Crystal & Space group & System & Method & Remark & Result & observed \\
\hline
Cs₂Li₂SSe & P4mm, tetragonal & - & hybrid DFT (HSE06) & - & volume 27.7 Å³/atom & - \\
Co₅Ni & P4/mmm, tetragonal & - & DFT (r2SCAN) & - & net magnetic moment 1.66 μB/atom & - \\
TaAu₄ & I4/m, tetragonal & - & optB88-vdW & - & volume 17.7 Å³/atom & - \\
RbCdIrCl₆ & P312, trigonal & - & TM & - & volume 29.3 Å³/atom & - \\
BaCdCO₃F₂ & P6₃/m, hexagonal & - & SevenNet-0 (machine-learned potential) & - & volume 14.1 Å³/atom & - \\
VMoS₄ & Amm2, orthorhombic & - & rVV10 & - & formation energy -0.96 eV/atom & - \\
Al₂Te₅ & Cmc2₁, orthorhombic & - & HSE06+D3 & - & lowest optical phonon at the zone centre (negative if imaginary) 11.60 cm⁻¹ & - \\
CaInSeS & R3m & on the lattice of CaYSeS & r2SCAN+SOC & - & density of states within about 0.2 eV of the Fermi level 0.706 states/eV per atom; mean Fermi velocity 2.273 10⁵ m/s & - \\
KAcPH & P4/nmm, tetragonal & - & hybrid DFT (HSE06) & - & formation energy -0.75 eV/atom & - \\
Ta₇W & Cmmm, orthorhombic & - & hybrid DFT (HSE06) & without LO-TO splitting & highest zone-center phonon frequency 174 cm-1 & - \\
Ba₄SbAs & P4/mmm, tetragonal & - & DFT (LDA) & - & formation energy -0.92 eV/atom & - \\
BNbO₄ & F4̄3m, cubic & (001) biaxial strain, ε_∥ = +2%, ε_⊥ = 0 & DFT-PBEsol & - & lowest optical phonon at the zone centre (negative if imaginary) 123.8 cm⁻¹; mean electronic relative permittivity 2.844; long-wavelength refractive index (mean over directions) 1.686; birefringence (extraordinary less ordinary index) -0.014 & - \\
SrPtSn₂Si & I4mm, tetragonal & - & MS1 & - & formation energy -0.61 eV/atom & - \\
Hf₃RuCN₃ & Pm3̄m, cubic & - & MACE-MPA-0 (machine-learned potential) & without LO-TO splitting & highest zone-center phonon frequency 432 cm-1 & - \\
ZnY3N & Pm-3m & - & DFT-PBEsol & - & density of states within about 0.2 eV of the Fermi level 0.845 states/eV per atom; shear modulus (Hill average) 62.42 GPa; Young's modulus (Hill average) 151.7 GPa; elastic constant C11 184.3 GPa; elastic constant C12 41.02 GPa; elastic constant C44 56.93 GPa & - \\
cubic perovskite strontium metasilicate & - & - & rev-vdW-DF2 & - & formation energy -2.99 eV/atom & SrSiO3 (C2/c): formation enthalpy -1633.9 kJ/mol (298 K) \\
NbNiSn & F4̄3m, cubic & - & DFT (r2SCAN) & - & formation energy -0.19 eV/atom & - \\
PtGaGe & F-43m & - & HISS & - & density of states within about 0.2 eV of the Fermi level 0.262 states/eV per atom; mean Fermi velocity 11.79 10⁵ m/s & - \\
CaMgIn & P4/nmm, tetragonal & at a pressure of 3 GPa & r2SCAN+SOC & - & volume 26.0 Å³/atom & - \\
Y₃LuZr₂P₆ & Amm2, orthorhombic & - & DFT (r2SCAN) & - & density of states within about 0.4 eV of the Fermi level 0.262 states/eV per atom; highest zone-centre vibration of the computed cell 335.7 cm⁻¹; energy of mixing from Y2ZrP3 and Lu2ZrP3 in the I4/mmm structure 3.546 meV/atom & - \\
LuInOSe₂ & P4/nmm, tetragonal & - & hybrid DFT (HSE06) & - & bulk modulus 80 GPa & - \\
BiSb₃P₄Se₄ & P1, triclinic & at the lattice parameters of BiSb₃P₄S₄ & r2SCAN+D4 & - & calculated band gap 0.67 eV & - \\
As₄Se₅ & P2₁/m, monoclinic & - & r2SCAN50 & - & calculated band gap 4.10 eV & - \\
ZnPtSn & F4̄3m, cubic & - & DFT (LDA) & - & bulk modulus 132 GPa & - \\
WN2 & P-6m2 & +1.2% biaxial strain in the (10-10) plane & DFT-PBEsol & - & energy relative to the unstrained cell 7.395 meV/atom; mean in-plane stress, positive in tension 10.30 GPa & - \\
BeZn₄S₅ & I4̄m2, tetragonal & - & PET-OMAD-S+D3(BJ) (machine-learned potential) & - & volume 17.6 Å³/atom & - \\
B₅N₂P₂As & I4̄m2, tetragonal & - & BEEF-vdW & - & volume 9.8 Å³/atom & - \\
Ti2AlC & R-3m & -1.5% biaxial strain in the (11-20) plane, other dimensions held & DFT (r2SCAN) & without LO-TO splitting & highest zone-center phonon frequency 677 cm-1 & - \\
Al3P2As & I-4m2 & +3% biaxial strain in the (001) plane, other dimensions held & DFT (r2SCAN) & - & energy relative to the unstrained cell 21.83 meV/atom; mean in-plane stress, positive in tension 5.174 GPa & - \\
BeCu₂GeSe₃S & Cm, monoclinic & - & DFT (r2SCAN) & - & formation energy -0.47 eV/atom & - \\
RbNaMg₂As₂ & P4mm, tetragonal & - & MN15 & - & calculated smallest direct gap 2.608 eV & - \\
Y₂RuPdZn & Imm2, orthorhombic & at the lattice parameters of Y₂RuNiZn & DFT (r2SCAN) & - & lowest optical phonon at the zone centre (negative if imaginary) 109.4 cm⁻¹ & - \\